First-principles data

Q: What does hybrid DFT (HSE06) give for an interstitial O atom (O_i) in GaP (defect charge of -2)?
A: The O self-force constant (same in all directions) is 10.6 eV/Å².

Task: estimate the DFT (r2SCAN) result for a substitutional O dopant (O_C) in C (space group Fd-3m, no. 227) (charge state -1, 1 unpaired electron) (remark: rough, as its spin state depends on the k-points).
Answer: on-site force constant of O along the softest direction 11.3 eV/Å², intermediate principal value of the onsite force-constant tensor Φii of the oxygen atom 27.8 eV/Å² and on-site spring constant k_max of oxygen in the direction of greatest stiffness 44.9 eV/Å²